Calculated properties

[r²SCAN + harmonic transition-state theory] palladium silicide [P-62m], F_i diffusion, in the fastest direction, along [001], under 1 bar of F2, as if the solution stayed dilute and no compound formed (remark: not checked against measurements; beyond the dilute limit, so only a formal value): log10 permeability in atoms/(m·s) at 100 °C = 17.1, log10 permeability in atoms/(m·s) at 400 °C = 17.6, log10 permeability in atoms/(m·s) at 800 °C = 17.9
[r²SCAN + harmonic transition-state theory] zirconium disilicide [Cmcm], H_i diffusion, no tunneling, in the fastest direction, along [100], under 1 bar of H2, as if the solution stayed dilute and no compound formed (remark: not checked against measurements): log10 permeability in atoms/(m·s) at 100 °C = 1.5, log10 permeability in atoms/(m·s) at 400 °C = 9.5, log10 permeability in atoms/(m·s) at 800 °C = 13.2
[r²SCAN + harmonic transition-state theory] Cu [Fm-3m], Cl migration by the interstitial mechanism, under 1 bar of Cl2, as if the solution stayed dilute and no compound formed (remark: not checked against measurements; the small cell strains the interstitial, raising its energy; the small cell strains the saddle, raising its energy): log10 permeability in atoms/(m·s) at 100 °C = -41.8, log10 permeability in atoms/(m·s) at 400 °C = -15.2, log10 permeability in atoms/(m·s) at 800 °C = -2.9
[r²SCAN + harmonic transition-state theory] W [Im-3m], I migration by the interstitial mechanism, under 1 bar of I2, as if the solution stayed dilute and no compound formed (remark: not checked against measurements; the small cell strains the interstitial, raising its energy; the small cell strains the saddle, raising its energy): log10 permeability in atoms/(m·s) at 100 °C = -188.1, log10 permeability in atoms/(m·s) at 400 °C = -96.7, log10 permeability in atoms/(m·s) at 800 °C = -54.3
[r²SCAN + harmonic transition-state theory] cobalt aluminide [Pm-3m], O_i diffusion, under 1 bar each of H2O and H2, as if the solution stayed dilute and no compound formed (remark: not checked against measurements; run without spin, though r2SCAN would give the crystal moments; the barrier differs much at the rougher settings that chose the path): log10 permeability in atoms/(m·s) at 100 °C = -19.0, log10 permeability in atoms/(m·s) at 400 °C = -1.5, log10 permeability in atoms/(m·s) at 800 °C = 6.8
[RPBE + harmonic transition-state theory on rescaled r²SCAN geometries and vibrations] titanium [P6_3/mmc], O_i diffusion, in the fastest direction, nearly isotropic, under 1 bar of O2, as if the solution stayed dilute and no compound formed (remark: the same calculation in r2SCAN missed its lab check on diffusivities; beyond the dilute limit, so only a formal value): log10 permeability in atoms/(m·s) at 100 °C = 60.4, log10 permeability in atoms/(m·s) at 400 °C = 41.5, log10 permeability in atoms/(m·s) at 800 °C = 32.8
[RPBE + harmonic transition-state theory on rescaled r²SCAN geometries and vibrations] TiAlN2 [I41/amd], O migration by the interstitial mechanism, at rest O takes a site of N and pushes that atom out, in the fastest direction, within the (001) plane, under 1 bar of O2, as if the solution stayed dilute and no compound formed (remark: not checked against measurements): log10 permeability in atoms/(m·s) at 100 °C = -23.1, log10 permeability in atoms/(m·s) at 400 °C = -5.1, log10 permeability in atoms/(m·s) at 800 °C = 3.3
[r²SCAN + harmonic transition-state theory] Pd [Fm-3m], O migration by the interstitial mechanism, under 1 bar of O2, as if the solution stayed dilute and no compound formed (remark: this method missed its lab check on diffusivities; run without spin, though r2SCAN would give the crystal moments): log10 permeability in atoms/(m·s) at 100 °C = 0.1, log10 permeability in atoms/(m·s) at 400 °C = 8.1, log10 permeability in atoms/(m·s) at 800 °C = 11.9